Calculated properties

When Co5Pd in R32 (-2% uniaxial strain along [1-100]) is calculated with GGA-PBEsol, the electronic DOS in a window of about ±0.2 eV centered on the Fermi energy is 0.884 states/eV per atom, the degree of spin polarisation around EF is -67.41 %, the largest local magnetic moment (spin contribution) is 1.697 μ_B, the E_strained − E_unstrained is 3.991 meV/atom and the uniaxial normal stress (compression negative) is -5.950 GPa.
We ran GGA-PBEsol on ZrW4N5 (zirconium tungsten nitride) in I4/m, #87 (cell parameters taken from ZrTi4N5) (remark: doubtful) and found that its electronic DOS in a window of about ±0.2 eV centered on the Fermi energy is 0.347 states/eV per atom.
We ran r2SCAN meta-GGA on Co2Ni2As3P in Pmm2, #25 (under 20 GPa) and found that its electronic DOS in a window of about ±0.2 eV centered on the Fermi energy is 0.510 states/eV per atom.
We ran PBE+D3(BJ) on HfSTe in P-6m2 (on the lattice of ReSTe) and found that its electronic DOS in a window of about ±0.2 eV centered on the Fermi energy is 0.690 states/eV per atom.
We ran r2SCAN meta-GGA on TiAs (titanium arsenide) in Fm-3m, #225 (-4.5% (001) biaxial strain, out-of-plane dimension fixed) and found that its electronic DOS in a window of about ±0.2 eV centered on the Fermi energy is 0.666 states/eV per atom, its average Fermi velocity is 5.019 10⁵ m/s, its E_strained − E_unstrained is 87.85 meV/atom and its average in-plane stress (tensile positive) is -19.91 GPa.
When HfTiNb2N4 (hafnium titanium niobium nitride) in P2/m, #10 (-0.5% axial strain in the [001] direction) is calculated with GGA-PBEsol, the electronic DOS in a window of about ±0.2 eV centered on the Fermi energy is 0.390 states/eV per atom, the E_strained − E_unstrained is 0.306 meV/atom and the uniaxial normal stress (compression negative) is -1.868 GPa.
We ran GGA-PBE on intermetallic CoRhAl2 in P4/mmm, #123 and found that its electronic DOS in a window of about ±0.2 eV centered on the Fermi energy is 0.349 states/eV per atom and its average Fermi velocity is 3.851 10⁵ m/s.
When In2SbBr in P-6m2, #187 (under 2 GPa) is calculated with PBE+D3(BJ), the electronic DOS in a window of about ±0.2 eV centered on the Fermi energy is 0.372 states/eV per atom.